Simulation summary

a (10-12) grain boundary in Ru with S for its tight atom
functional: PET-MAD (a learned potential)
segregation energy per defect: -1.14 eV
excess volume: 0.647 Å

carbon replacing silicon at site 6, surrounded by 4 Ti, 1 Ge and 1 Si, in an amorphous Ti0.50(Si,Ge)0.50 film contacting Si0.5Ge0.5 (sample 12)
functional: r2SCAN (VASP, relaxed, cutoff ev: 400)
segregation energy from the bulk: -0.752 eV
shift of the electron barrier: -0.0468 eV
volume added by the dopant: -11.2 Å³

Cu Σ5(310) GB + C_i (site 1) + S_Cu (loose site)
functional: LDA (SIESTA, on a learned potential's structure, single-ζ)
specific resistance: 1.155 fΩ m²

a Σ27(115) grain boundary in Cu with S in hole 1
functional: r2SCAN meta-GGA
segregation energy per defect: -0.475 eV
excess volume: 1.15 Å
specific resistance: 0.6584 fΩ m²

P hopping along Si⁰-Si¹⁺-O at a thick Si(001)/SiO2 interface, model D (entry 38: Si-Si 2.33 Å, Si-O-Si 145°) at -3.0% strain
functional: HSE06 hybrid DFT
formation energy relative to the atom in crystalline Si: 3.32 eV
energy change in the hop: -0.885 eV
migration barrier: 1.20 eV

Ga for Si in plane 2 (site 1, with 4 Si as neighbours) at a contact of amorphous Ti0.50Si0.50 on Si, sample 23
functional: a tunnelling model on HSE06+SOC
log10 of the contact resistivity in Ω cm²: -8.97

isolated H3Si–OSiF3 molecule
functional: OrbMol (a learned potential, on PBE0 structures)
Si-O bond energy: 5.853 eV
reaction energy with an F atom: -0.381 eV
reaction energy with a CF radical: -0.907 eV

chemisorbed O on 1 ML Pd/Au(111) after dosing 300 L of O2 at 350 K
functional: kinetic Monte Carlo on PET-MAD (a learned potential)
oxygen coverage: 0.67 ML

Σ5(310) GB of Mo with S replacing Mo at the compressed site and O and C interstitials at sites 1 and 2 respectively
functional: r2SCAN (CP2K, on a learned potential's structure)
specific resistance: 1.703 fΩ m²

B substituting for Ge in plane 2 (site 3, 1 Ge and 3 Si neighbors) at the a-Ti0.33(Si,Ge)0.67/Si0.5Ge0.5 interface, sample 1
functional: r2SCAN (our DFT code, unrelaxed)
segregation energy from the bulk: -0.096 eV
shift of the electron barrier: 0.563 eV

a Σ5(210) grain boundary in Rh with S in hole 1 and Si for its tight atom
functional: PET-MAD (a learned potential, grain ang: 15, relaxed ang: 10)
segregation energy per defect: -1.33 eV
boundary energy: -1.25 J/m²
excess volume: 1.56 Å

O–Si(IV)–O jump of zinc around site 80 (∠Si–O–Si = 138° and 171°) in model A of amorphous SiO2 strained by +4.0%
functional: r2SCAN (CP2K, on a learned potential's structure)
formation energy relative to the atom in crystalline Si: 1.64 eV
energy change in the hop: 0.308 eV